Formula	Symmetry	System	Functional	Average nearest-neighbor distance [Å]	Shortest bond length from Ta to its first coordination sphere [Å]	Longest Ta–neighbour distance in the first coordination sphere [Å]
TaNbN	Cm	+1.6% uniaxial strain along [100], other dimensions held	r²SCAN	2.161	2.151	2.180